DFT results

Compound  System  Theory  Remark  Intensity-weighted centroid of the harmonic frequencies [cm-1]  Anharmonic frequency (Morse estimate) [cm-1]  Harmonic frequency with H replaced by D [cm-1]
α-cristobalite SiO2(101) with 4.9 single silanols per nm²  band of the antisymmetric C-H stretch of CH3 bonded to N (the lower in wavenumber of 2 such; 2 modes per cell) at the reacting site after the step O-H* + SiMe2(NMe2)2 → O-SiMe2(NMe2)* + HNMe2, 1.6 nm² cell  r²SCAN+rVV10  such values missed their lab check in r2SCAN+rVV10; the product may have lower forms  3042  2916  2252